Computed values

- GeAs$_{2}$Te$_{4}$ (R-3m, no. 166), Fe$_\text{Ge}$, doped with 25% iron: mBJ net spin magnetic moment per cell 4 Bohr magnetons, max. atomic spin moment m$_{s}$ 3.215 Bohr magnetons
- InGaAl2P4 (P2221), Zn substituting for Ga, 1 in 4: r²SCAN0 (remark: doubtful) net spin magnetic moment per cell 1 Bohr magnetons
- antiferroelectric KCN, S$_\text{N}$, on 1 of 8 sublattice sites: DFT-PBEsol net spin magnetic moment per cell 1 Bohr magnetons, max. atomic spin moment m$_{s}$ 0.329 Bohr magnetons
- ordered Mg$_{0.25}$Cd$_{0.25}$Hg$_{0.5}$Se (P3m1, no. 156), V$_\text{Mg}^{0}$, 32-atom supercell: DFT-PBEsol (remark: doubtful: the moment doesn't fit the electron count, so bands are partly filled on this k-mesh) net spin magnetic moment per cell 0.651 Bohr magnetons, max. atomic spin moment m$_{s}$ 0.059 Bohr magnetons
- cubic perovskite CsCaH$_{3}$, V$_\text{Ca}^{0}$, 40-atom supercell: AM05 net spin magnetic moment per cell 1.997 Bohr magnetons, max. atomic spin moment m$_{s}$ 0.218 Bohr magnetons
- ZrSiO4 (I41/amd), Li substituting for Zr, 1 in 6: MS-PBEl net spin magnetic moment per cell 3.001 Bohr magnetons, max. atomic spin moment m$_{s}$ 0.331 Bohr magnetons
- CaY$_{2}$O$_{4}$ (Fd-3m, no. 227), Pb$_\text{Y}$, on 1 of 16 sublattice sites: DFT-PBEsol net spin magnetic moment per cell 1 Bohr magnetons, max. atomic spin moment m$_{s}$ 0.188 Bohr magnetons
- SrZnC$_{2}$N$_{4}$ (P2$_{1}$/m, no. 11), V$_\text{Sr}^{0}$, 32-atom supercell: DFT-r2SCAN (remark: doubtful) net spin magnetic moment per cell 0.102 Bohr magnetons, max. atomic spin moment m$_{s}$ 0.134 Bohr magnetons
- ordered WSe$_{0.5}$Te$_{1.5}$ (P-3m1, no. 164), P$_\text{Se}$, on 1 of 8 sublattice sites: DFT-r2SCAN (remark: doubtful: the moment doesn't fit the electron count, so bands are partly filled on this k-mesh) net spin magnetic moment per cell 0.556 Bohr magnetons, max. atomic spin moment m$_{s}$ 0.112 Bohr magnetons
- Cu$_{2}$ZnSnS$_{4}$ (I-4, no. 82), Rh$_\text{Sn}$, on 1 of 4 sublattice sites: r²SCAN+rVV10 (remark: doubtful) net spin magnetic moment per cell 1 Bohr magnetons, max. atomic spin moment m$_{s}$ 0.600 Bohr magnetons
- Co3Cu3S8 (R-3m), Fe substituting for Cu (6-fold site), 1 in 6: DFT-HSE06 net spin magnetic moment per cell 2.16 Bohr magnetons, max. atomic spin moment m$_{s}$ 2.235 Bohr magnetons
- ordered Mg$_{0.25}$Cd$_{0.25}$Zn$_{0.5}$O (Pmm2, no. 25), V$_\text{Mg}^{0}$, 32-atom supercell: DFT-PBEsol net spin magnetic moment per cell 2 Bohr magnetons, max. atomic spin moment m$_{s}$ 0.296 Bohr magnetons
- B$_{7}$P$_{4}$AsSb$_{2}$ (Cm, no. 8), V$_\text{Sb}^{0}$ (site 1 of 2), 28-atom supercell: r²SCAN+D3(BJ) net spin magnetic moment per cell 1 Bohr magnetons, max. atomic spin moment m$_{s}$ 0.147 Bohr magnetons
- KNaRu2O6 (C2/c), Ba substituting for K, 1 in 4: DFT-HSE06 (remark: not the ground state; doubtful: two programs disagree under PBEsol) net spin magnetic moment per cell 7 Bohr magnetons
- ordered GaTe$_{0.5}$Se$_{0.25}$S$_{0.25}$, V$_\text{Ga}^{0}$ (site 6 of 8) in a sheet, 32-atom supercell: DFT-r2SCAN (remark: doubtful) net spin magnetic moment per cell 0.333 Bohr magnetons, max. atomic spin moment m$_{s}$ 0.081 Bohr magnetons
- K$_{2}$SrCr$_{2}$O$_{8}$ (R-3m, no. 166), V$_\text{Sr}^{0}$, 52-atom supercell: r²SCAN+rVV10 net spin magnetic moment per cell 2 Bohr magnetons, max. atomic spin moment m$_{s}$ 0.147 Bohr magnetons
- TlIO3 (R3m), neutral I vacancy, 45-atom cell: DFT-r2SCAN net spin magnetic moment per cell 1 Bohr magnetons, max. atomic spin moment m$_{s}$ 0.336 Bohr magnetons
- ScZnCrO$_{4}$ (Imma, no. 74), S$_\text{O}$ (next to 2 Cr, 1 Sc and 1 Zn), on 1 of 16 sublattice sites: DFT-PBEsol net spin magnetic moment per cell 0.000 Bohr magnetons, max. atomic spin moment m$_{s}$ 2.397 Bohr magnetons
- MgCdZnSe$_{3}$ (P3m1, no. 156), Ga$_\text{Zn}$ (site 2 of 2), on 1 of 6 sublattice sites: r²SCAN+D3(BJ) (remark: doubtful: the moment doesn't fit the electron count, so bands are partly filled on this k-mesh) net spin magnetic moment per cell 0.778 Bohr magnetons, max. atomic spin moment m$_{s}$ 0.201 Bohr magnetons
- stannite Cu$_{2}$CdSnTe$_{4}$, Cr$_\text{Cu}$, on 1 of 8 sublattice sites: DFT-r2SCAN (remark: doubtful: the moment doesn't fit the electron count, so bands are partly filled on this k-mesh) net spin magnetic moment per cell 4.695 Bohr magnetons, max. atomic spin moment m$_{s}$ 3.625 Bohr magnetons
- Al$_{3}$As$_{2}$Sb (P6$_{3}$mc, no. 186), V$_\text{Sb}^{0}$, 48-atom supercell: DFT-HSE06 (remark: doubtful) net spin magnetic moment per cell 0.500 Bohr magnetons, max. atomic spin moment m$_{s}$ 0.041 Bohr magnetons
- VSn$_{4}$S$_{3}$Se$_{7}$ (P3m1, no. 156), Bi$_\text{Sn}$ (site 2 of 4), on 1 of 12 sublattice sites: rVV10 (remark: doubtful: the cells may differ in a second way, such as a distortion that only some of them made, so their differences needn't come from the stated change) net spin magnetic moment per cell 3.393 Bohr magnetons
- BaH$_{2}$Cu$_{3}$V$_{2}$O$_{10}$ (C2/m, no. 12), neutral vanadium on the copper site (2-fold site), 36-atom supercell: DFT-r2SCAN (remark: not the ground state) net spin magnetic moment per cell 6 Bohr magnetons
- RhGaSe$_{3}$, Sn$_\text{Ga}$ in a sheet, on 1 of 4 sublattice sites: vdW-DF2 (remark: doubtful) net spin magnetic moment per cell 0.251 Bohr magnetons, max. atomic spin moment m$_{s}$ 0.045 Bohr magnetons
- Fr$_{3}$MnO$_{4}$ (Imm2, no. 44), N$_\text{O}$ (6-fold site), on 1 of 16 sublattice sites: DFT-r2SCAN net spin magnetic moment per cell 7 Bohr magnetons, max. atomic spin moment m$_{s}$ 1.558 Bohr magnetons
- BPSe$_{4}$ (I-4, no. 82), V$_\text{P}^{0}$, 30-atom supercell: HLE17 net spin magnetic moment per cell 0.996 Bohr magnetons, max. atomic spin moment m$_{s}$ 0.130 Bohr magnetons
- MgTi2O5 (C2/c), Bi substituting for Ti, 1 in 12: DFT-r2SCAN net spin magnetic moment per cell 1 Bohr magnetons, max. atomic spin moment m$_{s}$ 0.158 Bohr magnetons
- CuCrO$_{2}$ (Cmcm, no. 63), Pb$_\text{Cu}$, on 1 of 8 sublattice sites: DFT-PBEsol (remark: doubtful) net spin magnetic moment per cell 0.000 Bohr magnetons, max. atomic spin moment m$_{s}$ 2.330 Bohr magnetons
- MgCd2Hg2S5 (Imm2), neutral Cd vacancy (site 2 of 2), 30-atom cell: r²SCAN+D4 (remark: doubtful: the moment doesn't fit the electron count, so bands are partly filled on this k-mesh) net spin magnetic moment per cell 1.186 Bohr magnetons, max. atomic spin moment m$_{s}$ 0.188 Bohr magnetons
- diaboleite (H$_{4}$Pb$_{2}$CuO$_{4}$Cl$_{2}$), Br$_\text{Cl}$ (1-fold site), on 1 of 4 sublattice sites: WC net spin magnetic moment per cell 2 Bohr magnetons, max. atomic spin moment m$_{s}$ 0.579 Bohr magnetons
- Mg$_{2}$MnGaN$_{4}$ (Pmn2$_{1}$, no. 31), Ga$_\text{Mn}^{0}$, 32-atom supercell: OFR2 net spin magnetic moment per cell 4 Bohr magnetons, max. atomic spin moment m$_{s}$ 1.560 Bohr magnetons
- orthorhombic LaTaO$_{4}$, Cd$_\text{Ta}$, on 1 of 4 sublattice sites: r²SCAN+D3(BJ) net spin magnetic moment per cell 3 Bohr magnetons, max. atomic spin moment m$_{s}$ 0.775 Bohr magnetons